{"compound": "polar orthorhombic (Pca21) HfO2 with Gd on 6.25% of the cation sites, Sc on 6.25% of the cation sites and compensating vacancies on 3.12% of the O sites", "system": "stress-free, one quasi-random Hf28Gd2Sc2O62 cell, uniform polarization reversal with the polar and spacer layers swapping roles", "method": "r2SCAN+rVV10", "remark": "not checked against measurements", "polarization reversal barrier [meV per formula unit]": 46.0, "energy difference between the reversed and initial states at fixed dopant positions [meV per formula unit]": 15.5, "switched charge density along c divided by two (P_s) [μC cm⁻²]": 45.2}
{"compound": "manganese-doped HfO2 in the polar Pca2_1 phase, Mn on 3.12% of cation sites with compensating V_O on 1.56% of O sites", "system": "zero external stress, one special quasi-random Hf31MnO63 cell, domain-wall-free switching with interchange of the spacer and polar layers", "method": "PBEsol", "remark": "not checked against measurements; another path to the same state is lower", "polarization reversal barrier [meV per formula unit]": 97.6}
{"compound": "polar orthorhombic (Pca21) Hf0.5Zr0.5O2 with Gd on 6.25% of the cation sites and compensating vacancies on 1.56% of the O sites", "system": "(001) film at 0% biaxial strain, one quasi-random Hf15Zr15Gd2O63 cell, lowest unconstrained path found for polarization reversal in 32 formula units", "method": "HSE06 on r2SCAN+rVV10 geometries", "remark": "not checked against measurements; the path passes a structure below both polar states", "polarization reversal barrier [meV per formula unit]": 34.8}
{"compound": "ytterbium-doped Hf0.5Zr0.5O2 in the polar Pca2_1 phase, Yb on 12.5% of cation sites with compensating V_O on 3.12% of O sites", "system": "unstressed, one Hf14Zr14Yb4O62 SQS, +P to −P along the lowest unconstrained path located, 32 f.u. switched", "method": "PBEsol", "remark": "not checked against measurements", "polarization reversal barrier [meV per formula unit]": 37.6}
{"compound": "polar orthorhombic (Pca21) HfO2 with 12.5% Ce on the cation sites, the dopants clustered on neighbouring sites", "system": "stress-free Hf28Ce4O64 supercell, uniform ferroelectric switching through the tetragonal phase", "method": "HSE06 on r2SCAN+rVV10 geometries", "remark": "not checked against measurements", "polarization reversal barrier [meV per formula unit]": 55.3}
{"compound": "gadolinium-doped Hf0.5Zr0.5O2 in the polar Pca2_1 phase, Gd on 12.5% of cation sites with compensating V_O on 3.12% of O sites", "system": "unstressed, one Hf14Zr14Gd4O62 SQS, +P to −P along the lowest unconstrained path located, 32 f.u. switched", "method": "HSE06 on r2SCAN+rVV10 geometries", "remark": "not checked against measurements", "polarization reversal barrier [meV per formula unit]": 70.1}
{"compound": "polar orthorhombic (Pca21) HfO2 with Sr on 3.12% of the cation sites and compensating vacancies on 1.56% of the O sites", "system": "(001) film at 0% biaxial strain, one quasi-random Hf31SrO63 cell, uniform polarization reversal through the tetragonal structure", "method": "PBEsol", "remark": "not checked against measurements; the tetragonal structure is distorted", "polarization reversal barrier [meV per formula unit]": 70.9, "energy difference between the reversed and initial states at fixed dopant positions [meV per formula unit]": 26.2, "switched charge density along c divided by two (P_s) [μC cm⁻²]": 49.6}
{"compound": "polar orthorhombic (Pca21) Hf0.5Zr0.5O2 with Ge on 6.25% of the cation sites", "system": "(111) film at +1% biaxial strain, one quasi-random Hf15Zr15Ge2O64 cell, uniform polarization reversal with oxygen crossing the cation planes, through Pbcm", "method": "HSE06 on r2SCAN+rVV10 geometries", "remark": "not checked against measurements", "polarization reversal barrier [meV per formula unit]": 213.1}
{"compound": "polar orthorhombic (space group No. 29) Hf0.5Zr0.5O2 co-substituted with Gd (6.25% of cation sites) and Ti (3.12% of cation sites) plus compensating O-site vacancies (1.56% of O sites)", "system": "zero external stress, one special quasi-random Zr15Hf14Gd2TiO63 cell, domain-wall-free switching with interchange of the spacer and polar layers", "method": "HSE06 on r2SCAN+rVV10 geometries", "remark": "not checked against measurements", "polarization reversal barrier [meV per formula unit]": 32.4}
{"compound": "polar orthorhombic (Pca21) Hf0.5Zr0.5O2 with Ni on 9.38% of the cation sites and compensating vacancies on 4.69% of the O sites", "system": "stress-free, one quasi-random Zr15Hf14Ni3O61 cell, uniform polarization reversal with oxygen crossing the cation planes, through Pbcm", "method": "PBEsol", "remark": "not checked against measurements", "polarization reversal barrier [meV per formula unit]": 140.6, "energy difference between the reversed and initial states at fixed dopant positions [meV per formula unit]": 37.8, "switched charge density along c divided by two (P_s) [μC cm⁻²]": 71.0}
{"compound": "wurtzite AlN with Y on 33.3% of the cation sites", "system": "stress-free, one quasi-random Al32Y16N48 cell, uniform polarization reversal through the layered hexagonal structure", "method": "LDA", "remark": "not checked against measurements", "polarization reversal barrier [meV per formula unit]": 168.5, "energy difference between the reversed and initial states at fixed dopant positions [meV per formula unit]": 1.1}
{"compound": "polar orthorhombic (Pca21) HfO2 with Ca on 3.12% of the cation sites and compensating vacancies on 1.56% of the O sites", "system": "stress-free, one quasi-random Hf31CaO63 cell, lowest unconstrained path found for polarization reversal in 32 formula units", "method": "HSE06 on r2SCAN+rVV10 geometries", "remark": "not checked against measurements", "polarization reversal barrier [meV per formula unit]": 65.5}
{"compound": "wurtzite GaN with Dy on 25% of the cation sites", "system": "stress-free, one quasi-random Ga36Dy12N48 cell, lowest unconstrained path found for polarization reversal in 48 formula units", "method": "PBEsol", "remark": "not checked against measurements", "polarization reversal barrier [meV per formula unit]": 85.6}
{"compound": "Te-doped polar orthorhombic HfO2 (Pca2₁) with Te on 3.12% of cation sites", "system": "zero external stress, one special quasi-random Hf31TeO64 cell, domain-wall-free switching with interchange of the spacer and polar layers", "method": "r²SCAN", "remark": "not checked against measurements", "polarization reversal barrier [meV per formula unit]": 61.2, "energy difference between the reversed and initial states at fixed dopant positions [meV per formula unit]": 0.0, "switched charge density along c divided by two (P_s) [μC cm⁻²]": 49.9}
{"compound": "wurtzite GaN:Hf with 6.25% cation-site substitution and 2.08% of cation sites vacant for charge compensation", "system": "unstressed, one Ga44Hf3N48 SQS, +P to −P along the lowest unconstrained path located, 48 f.u. switched", "method": "HSE06 on r2SCAN+rVV10 geometries", "remark": "not checked against measurements", "polarization reversal barrier [meV per formula unit]": 97.0}
{"compound": "polar orthorhombic (Pca21) ZrO2 with Mg on 3.12% of the cation sites and compensating vacancies on 1.56% of the O sites", "system": "(001) film at -1% biaxial strain, one quasi-random Zr31MgO63 cell, uniform polarization reversal through the tetragonal structure", "method": "LDA", "remark": "not checked against measurements", "polarization reversal barrier [meV per formula unit]": 26.5, "energy difference between the reversed and initial states at fixed dopant positions [meV per formula unit]": 8.0, "switched charge density along c divided by two (P_s) [μC cm⁻²]": 54.2}
{"compound": "polar orthorhombic (Pca21) HfO2 with Ce on 3.12% of the cation sites", "system": "stress-free, one quasi-random Hf31CeO64 cell, uniform polarization reversal with oxygen crossing the cation planes, through Pbcm", "method": "LDA", "remark": "not checked against measurements", "polarization reversal barrier [meV per formula unit]": 164.9, "energy difference between the reversed and initial states at fixed dopant positions [meV per formula unit]": -0.1, "switched charge density along c divided by two (P_s) [μC cm⁻²]": 68.1}
{"compound": "lanthanum-doped HfO2 in the polar Pca2_1 phase, La on 6.25% of cation sites with compensating V_O on 1.56% of O sites", "system": "stress-free, one Hf30La2O63 SQS, homogeneous ferroelectric reversal along the tetragonal-mediated path", "method": "LDA", "remark": "not checked against measurements; the tetragonal structure is distorted", "polarization reversal barrier [meV per formula unit]": 63.7, "energy difference between the reversed and initial states at fixed dopant positions [meV per formula unit]": 43.4, "switched charge density along c divided by two (P_s) [μC cm⁻²]": 50.2}
{"compound": "Zn/Ti co-substituted wurtzite GaN with cation-site fractions of 25% Zn and 25% Ti", "system": "unstressed, one Ga24Zn12Ti12N48 SQS, +P to −P along the lowest unconstrained path located, 48 f.u. switched", "method": "r2SCAN+rVV10", "remark": "not checked against measurements", "polarization reversal barrier [meV per formula unit]": 91.3}
{"compound": "wurtzite AlN with 25% Y on the cation sublattice", "system": "unstressed, one Al36Y12N48 SQS, +P to −P along the lowest unconstrained path located, 48 f.u. switched", "method": "r2SCAN+rVV10", "remark": "not checked against measurements", "polarization reversal barrier [meV per formula unit]": 58.4}
{"compound": "lanthanum-doped Hf0.5Zr0.5O2 in the polar Pca2_1 phase, La on 6.25% of cation sites with compensating V_O on 1.56% of O sites", "system": "biaxially strained (-1%) (001) film, single Hf15Zr15La2O63 SQS, coherent polarization reversal, O-crossing path through Pbcm (cation planes traversed)", "method": "r2SCAN+rVV10", "remark": "not checked against measurements", "polarization reversal barrier [meV per formula unit]": 135.5, "energy difference between the reversed and initial states at fixed dopant positions [meV per formula unit]": 4.9, "switched charge density along c divided by two (P_s) [μC cm⁻²]": 64.7}
{"compound": "ZrO2, polar orthorhombic phase (Pca21)", "system": "(111) film at -3% in-plane biaxial strain, single-domain switching, cross-plane oxygen motion through Pbcm", "method": "LDA", "remark": "not checked against measurements", "polarization reversal barrier [meV per formula unit]": 100.8, "switched charge density along c divided by two (P_s) [μC cm⁻²]": 63.2}
{"compound": "charge-compensated wurtzite Al0.83Sc0.17N with 2.08% of the cation sites and 2.08% of the N sites vacant", "system": "unstressed, one Al39Sc8N47 SQS, +P to −P along the lowest unconstrained path located, 48 f.u. switched", "method": "LDA", "remark": "not checked against measurements", "polarization reversal barrier [meV per formula unit]": 65.7}
{"compound": "wurtzite GaN with 16.7% Gd on the cation sublattice", "system": "ε = -2% (biaxial), (0001) film, Ga40Gd8N48 SQS supercell, collective wurtzite-to-wurtzite inversion via the layered-hexagonal geometry", "method": "LDA", "remark": "not checked against measurements", "polarization reversal barrier [meV per formula unit]": 533.0, "energy difference between the reversed and initial states at fixed dopant positions [meV per formula unit]": 5.8}